| formula | symmetry | case | theory | ratio of coherences' conductivity κC to total lattice thermal conductivity at 300 K (Boltzmann equation, machine-learned force field) [%] | four-phonon scattering fraction for heat-carrying phonons at 300 K (BTE, MLIP) [%] | mean free path above which phonons carry half of the heat at 300 K (Boltzmann transport, machine-learned potential) [nm] | a-axis lattice thermal conductivity at 300 K (BTE, machine-learned potential) [W/mK] | lattice thermal conductivity along the b axis at 300 K from the Boltzmann transport equation with a machine-learning potential [W/mK] | lattice thermal conductivity κL in the c direction at 300 K from the phonon BTE with a machine learning interatomic potential [W/mK] |
|---|---|---|---|---|---|---|---|---|---|
| Mg₄TiW₂O₁₂ | R3̄ | temperature: 300 | Boltzmann equation in PET-MAD, on a structure that the potential relaxed and DFT didn't | 25.13 | 8.6 | 16.9 | 3.23 | 3.23 | 3.05 |
| CuBe₂AlO₄ | P3̄m1 | temperature: 300 | Boltzmann equation in PET-MAD, on a structure that the potential relaxed and DFT didn't | 0.00 | 5.0 | 57.1 | 99.67 | 99.67 | 46.48 |
| PdO | P4₂/mmc | temperature: 300 | Boltzmann equation in PET-MAD, on a structure that the potential relaxed and DFT didn't | 0.16 | 8.6 | 115.4 | 70.49 | 70.49 | 79.65 |
| GaGeO₃ | P3̄1m | temperature: 300 | Boltzmann equation in PET-MAD, on a structure that the potential relaxed and DFT didn't | 1.72 | 2.9 | 133.7 | 26.22 | 26.22 | 15.40 |
| Sn₆As₇P | C2 | temperature: 300 | Boltzmann equation in PET-MAD, on a structure that the potential relaxed and DFT didn't | 2.00 | 11.0 | 134.7 | 7.65 | 8.10 | 8.46 |
| KAl₂GeAs | P3̄m1 | temperature: 300 | Boltzmann equation in PET-MAD, on a structure that the potential relaxed and DFT didn't | 2.25 | 11.7 | 27.2 | 7.22 | 7.22 | 2.19 |
| LuVIr₂SbAs | P4̄m2 | temperature: 300 | Boltzmann equation in PET-MAD, on a structure that the potential relaxed and DFT didn't | 1.54 | 4.2 | 44.8 | 5.60 | 5.60 | 4.59 |
| TaSbO5 | P21/c | temperature: 300 | Boltzmann equation in PET-MAD, on a structure that the potential relaxed and DFT didn't | 2.00 | 2.0 | 99.2 | 13.08 | 15.30 | 18.69 |
| CuPt₂BS₄ | P4₂/mcm | temperature: 300 | Boltzmann equation in PET-MAD, on a structure that the potential relaxed and DFT didn't | 1.33 | 7.4 | 128.6 | 19.89 | 19.89 | 12.41 |
| BeSiP₂ | Pmc2₁ | temperature: 300 | Boltzmann equation in PET-MAD, on a structure that the potential relaxed and DFT didn't | 0.04 | 5.2 | 307.0 | 136.91 | 98.19 | 96.72 |
| CaZn₂Ga₂As₄ | P3̄m1 | temperature: 300 | Boltzmann equation in PET-MAD, on a structure that the potential relaxed and DFT didn't | 4.90 | 14.2 | 14.0 | 4.83 | 4.83 | 0.61 |
| Be2ZnAs2 | P-4m2 | temperature: 300 | Boltzmann equation in PET-MAD, on a structure that the potential relaxed and DFT didn't | 2.75 | 15.8 | 17.6 | 6.91 | 6.91 | 4.67 |
| KAgO₂ | Pmmm | temperature: 300 | Boltzmann equation in PET-MAD, on a structure that the potential relaxed and DFT didn't | 1.70 | 16.7 | 15.1 | 3.04 | 3.72 | 26.17 |
| CuPdO₂ | Pmna | temperature: 300 | Boltzmann equation in PET-OMat, on a structure that the potential relaxed and DFT didn't | 0.43 | 10.0 | 114.0 | 38.97 | 29.87 | 35.70 |
| Ag2BaLa2Te5 | P21/c | temperature: 300 | Boltzmann equation in PET-MAD, on a structure that the potential relaxed and DFT didn't | 23.38 | 6.1 | 22.9 | 0.54 | 0.69 | 0.85 |
| BiO₂ | C2/c | temperature: 300, grain: 50 | Boltzmann equation in PET-MAD, on a structure that the potential relaxed and DFT didn't | 6.00 | 7.4 | 17.2 | 4.99 | 4.09 | 5.19 |
| ScS₂ | P1̄ | temperature: 300 | Boltzmann equation in PET-MAD, on a structure that the potential relaxed and DFT didn't | 4.78 | 7.5 | 12.5 | 4.81 | 4.03 | 4.02 |
| AgZn₂ScO₄ | P3̄m1 | temperature: 300 | Boltzmann equation in PET-MAD, on a structure that the potential relaxed and DFT didn't | 1.06 | 11.6 | 45.0 | 20.59 | 20.59 | 10.88 |
| LiNbO₂ | P6₃/mmc | temperature: 300 | Boltzmann equation in PET-MAD, on a structure that the potential relaxed and DFT didn't | 1.30 | 12.9 | 15.6 | 17.51 | 17.51 | 4.47 |
| SrPbAl₄O₈ | Pm | temperature: 300 | Boltzmann equation in PET-MAD, on a structure that the potential relaxed and DFT didn't | 31.69 | 10.0 | 2.3 | 1.82 | 2.10 | 1.71 |
| Na₃Li₃As₂ | Cmce | temperature: 300 | Boltzmann equation in PET-MAD, on a structure that the potential relaxed and DFT didn't | 46.00 | 20.0 | 4.6 | 0.77 | 0.94 | 0.87 |
| Lu₂IBr₅ | R3m | temperature: 300 | Boltzmann equation in PET-MAD, on a structure that the potential relaxed and DFT didn't | 21.01 | 18.4 | 18.4 | 0.30 | 0.30 | 0.66 |
| LiZrCoSi | F-43m | temperature: 300 | Boltzmann equation in PET-MAD, on a structure that the potential relaxed and DFT didn't | 5.19 | 13.3 | 14.0 | 2.81 | 2.81 | 2.81 |
| MgMnSnO₄ | P4₁22 | temperature: 300, grain: 50 | Boltzmann equation in PET-OMat, on a structure that the potential relaxed and DFT didn't | 4.34 | 3.1 | 97.7 | 9.19 | 9.19 | 10.28 |
| CsZn₇Tl₃Ga₃Sb₁₃ | R3c | temperature: 300 | Boltzmann equation in PET-MAD, on a structure that the potential relaxed and DFT didn't | 46.24 | 13.3 | 3.9 | 0.31 | 0.31 | 0.30 |
| Al2Si2O7 | C2/c | temperature: 300 | Boltzmann equation in PET-MAD, on a structure that the potential relaxed and DFT didn't | 3.22 | 8.0 | 86.6 | 16.81 | 16.79 | 16.05 |
| Mg₂NiO₃ | Immm | temperature: 300, grain: 20 | Boltzmann equation in PET-OMat, on a structure that the potential relaxed and DFT didn't | 2.03 | 7.0 | 112.8 | 26.65 | 22.55 | 25.25 |
| ZnGa₂HfN₄ | Pmn2₁ | temperature: 300 | Boltzmann equation in PET-MAD, on a structure that the potential relaxed and DFT didn't | 0.38 | 3.3 | 256.4 | 44.72 | 39.43 | 39.39 |
| NaZnGaAl₂P₄ | R3m | temperature: 300 | Boltzmann equation in PET-MAD, on a structure that the potential relaxed and DFT didn't | 2.25 | 14.2 | 16.3 | 9.19 | 9.19 | 1.09 |
| Sn₃As₄ | I4̄2m | temperature: 300 | Boltzmann equation in PET-MAD, on a structure that the potential relaxed and DFT didn't | 1.00 | 10.0 | 104.5 | 8.01 | 8.01 | 9.64 |
| Ba2MgMoO6 | Fm-3m | temperature: 300 | Boltzmann equation in PET-MAD, on a structure that the potential relaxed and DFT didn't | 4.09 | 4.7 | 29.4 | 7.41 | 7.41 | 7.41 |
| HgAs₂O₆ | P3̄1m | temperature: 300, grain: 50 | Boltzmann equation in PET-MAD, on a structure that the potential relaxed and DFT didn't | 4.34 | 4.6 | 11.2 | 10.55 | 10.55 | 3.50 |